Calculated properties

| crystal | space group | functional | result |
|---|---|---|---|
| Tl3Re2OBr10 | I4/mmm | r2SCAN+rVV10 | number of 2p electrons per oxygen atom in filled states 4.6; DOS-weighted average of E − E_VBM over occupied O 2p states -6.05 eV; number of 4p electrons per bromine atom in filled states 5.3; DOS-weighted average of E − E_VBM over occupied Br 4p states -2.60 eV |
| Cs2V2O5 | C2/m | r2SCAN+U | CBM effective mass 3.30 mₑ |
| K2TlCu2Cl6 | P-1 | r2SCAN+rVV10 | net spin moment μS from a spin-orbit calculation 0.99 μB per formula unit |
| HoNiSi2 | Cmcm | DFT-r2SCAN | spectral reflectance R(λ) at 450 nm 46 %; spectral reflectance R(λ) at 550 nm 50 %; spectral reflectance R(λ) at 633 nm 48 %; spectral reflectance R(λ) at 650 nm 47 % |
| K3La2BiTe6 | C2/m | r2SCAN+rVV10 | energy above hull (E_hull) 8 meV/atom; atomisation energy per atom 3.80 eV per atom; mass per unit volume 5.02 g/cm3; E_form (SOC) -1.372 eV per atom |
| Ru5Si3 | Cm | DFT-r2SCAN | distance between the nearest ruthenium and silicon atoms 2.34 Å |
| MgNiTi2O6 | R3 | r2SCAN+U | largest local spin moment inside an integration sphere 1.69 Bohr magnetons |
| Cs3Mg2Br5Cl2 | I4/mmm | r2SCAN+rVV10 | energy separation between the two highest valence bands 0.00 eV |
| GeWF6 | R-3 | r2SCAN+U | W spin moment magnitude (with SOC) 0.93 Bohr magnetons |
| C28H32NiP2S2 | P-1 | r2SCAN+rVV10 shifted to the HSE06 gap | refractive index n at 45° from [010] (λ = 589 nm) 1.77; index of refraction at 57° to the a-axis for a wavelength of 589 nm 1.93; index of refraction at 34° to the a-axis for a wavelength of 589 nm 2.01 |
| Ni4IrPt5 | P4/mmm | DFT-r2SCAN | imaginary part of the interband dielectric function at 3 eV 13; imaginary part of the interband dielectric function at 5 eV 5.3 |
| Hf2MoAg | P4/mmm | DFT-r2SCAN | λ at the reflectance dip 510 nm; minimum reflectance of the dip 41 % |
| BaAc2Tl3 | P4/mmm | DFT-r2SCAN | avg. Bader charge (Ba) 1.16 e; avg. Bader charge (Ac) 1.40 e; avg. Bader charge (Tl) -1.32 e |
| C8H8N2S2 | P21/c | r2SCAN+rVV10 | number of 3p electrons per sulfur atom in filled states 4.4; DOS-weighted average of E − E_VBM over occupied S 3p states -1.39 eV |
| Sr2ScWO6 | P-1 | r2SCAN+U | largest local spin moment inside an integration sphere 0.41 Bohr magnetons |
| Pa2O4F | R-3m | DFT-r2SCAN | density of states at the Fermi energy 0.39 per eV per atom |
| V2WIr5 | Pbam | DFT-r2SCAN | avg. Bader charge (V) 1.31 e; avg. Bader charge (W) 0.82 e; avg. Bader charge (Ir) -0.69 e |
| Zr2AtCl5 | Amm2 | r2SCAN+rVV10 | electron DOS effective mass 3.3 mₑ; effective DOS Nc (T = 300 K) 1.5e+20 cm⁻³; energy difference between the first and second conduction bands 0.13 eV; hole mass 0.22 mₑ; hole DOS mass mdh 2.3 mₑ; effective density of states at the valence band edge at 300 K 8.5e+19 cm⁻³ |
| Mg2HfPd3 | P4/mmm | DFT-r2SCAN | Mg-site Vzz -0.15 ×10²¹ V/m²; asymmetry parameter of the electric field gradient at Mg 0.00; magnitude of e²qQ/h at the Mg site 0.726 MHz; highest Mg NQR frequency 0.218 MHz; Hf-site Vzz 2.58 ×10²¹ V/m²; asymmetry parameter of the electric field gradient at Hf 0.00 |
| Ti2PdPt3 | Cmmm | DFT-r2SCAN | spectral reflectance R(λ) at 450 nm 56 %; spectral reflectance R(λ) at 550 nm 57 %; spectral reflectance R(λ) at 633 nm 56 %; spectral reflectance R(λ) at 650 nm 57 % |
| AuTeSe4 | C2/m | r2SCAN+rVV10 | ΔEf 0.05 eV per atom |
| Ba2YbCu4O8 | Cmmm | DFT-r2SCAN | largest local spin moment inside an integration sphere 0.87 Bohr magnetons |
| ScFe4Si2 | Pnnm | DFT-r2SCAN | number of 3d electrons per scandium atom in filled states 2.0; occupied Sc 3d band centre relative to EF -2.17 eV; number of 3d electrons per iron atom in filled states 6.8; occupied Fe 3d band centre relative to EF -2.49 eV; number of 3p electrons per silicon atom in filled states 3.3; occupied Si 3p band centre relative to EF -3.72 eV |
| BaLaRu2Ge2 | P4mm | DFT-r2SCAN | average QTAIM atomic volume of Ba 32.0 Å3; average QTAIM atomic volume of La 29.0 Å3; average QTAIM atomic volume of Ru 19.0 Å3; average QTAIM atomic volume of Ge 25.0 Å3 |